* GaAl2P3 [Imm2, No. 44], uniaxial [100] strain of -2%: GGA-PBEsol calculated lowest direct bandgap 1.641 eV
* Cu2SbAsS8 [C2, No. 5]: DD-r²SCANH calculated lowest direct bandgap 1.845 eV
* Ba2Sr2P2O [I4/mmm, No. 139]: evGW0@r²SCAN calculated lowest direct bandgap 1.436 eV
* CaCd2ZnS4 [R3m, No. 160], lattice parameters set to CaCd2ZnSe4 values: HSE calculated lowest direct bandgap 2.146 eV